crystal; system; functional; remark; highest optical phonon frequency at Γ [cm^-1]
C49 ZrSi2; uniaxial [100] strain of +1.5%; DFT-PBEsol; without LO-TO splitting; 441